{"formula": "OsTi2", "sg": "I4/mmm", "xc": "DFT-r2SCAN", "compression modulus [GPa]": 188}
{"formula": "MnTcO5", "sg": "I-4", "xc": "DFT-r2SCAN", "compression modulus [GPa]": 28}
{"formula": "Mg2Ni6C", "sg": "Fm-3m", "xc": "DFT-r2SCAN", "compression modulus [GPa]": 173}
{"formula": "Rb13Ag2P5", "sg": "P-3m1", "xc": "r2SCAN+rVV10", "compression modulus [GPa]": 20}
{"formula": "ZnCu2SiSe2S2", "sg": "C2", "xc": "DFT-r2SCAN", "compression modulus [GPa]": 80}
{"formula": "Zr2Hf2AcRa3O12", "sg": "Pn-3m", "xc": "DFT-r2SCAN", "compression modulus [GPa]": 166}
{"formula": "LiScHf4Zr15O39", "sg": "P1", "xc": "DFT-r2SCAN", "compression modulus [GPa]": 191}
{"formula": "BaCuO2", "sg": "Cmcm", "experiment": "BaCuO2 (Im-3m): bulk modulus = 114 GPa", "xc": "r2SCAN+U", "compression modulus [GPa]": 89}